| Crystal | Space group | Case | Functional | Work function [eV] | observed |
|---|---|---|---|---|---|
| FeBeSi | P4/nmm | (110) surface, no spin | DFT (r2SCAN) | 4.77 | - |
| (0001) rhombohedral Lu2CoRu3 surface | R-3m | - | DFT (r2SCAN) | 2.89 | - |
| (101) orthorhombic HfFeP surface | Pnma | - | DFT (r2SCAN) | 3.57 | - |
| (01-12) rhombohedral ScZrO3 surface | R32 | - | DFT (r2SCAN) | 1.62 | - |
| (100) monoclinic cobalt monosilicide surface | P2_1/c | no spin | DFT (r2SCAN) | 4.59 | CoSi (P213): work function 4.87 eV (polycrystal) |
| (110) orthorhombic ThMnAl surface | Imma | - | DFT (r2SCAN) | 3.42 | - |
| (0001) corundum-type dititanium trioxide surface | - | - | DFT (r2SCAN) | 3.37 | Ti2O3 (R-3c): work function 3.9 eV (single crystal, (10-12) face, UHV cleaved) |
| Fe3AlC | R-3m | (0001) surface | DFT (r2SCAN) | 5.04 | - |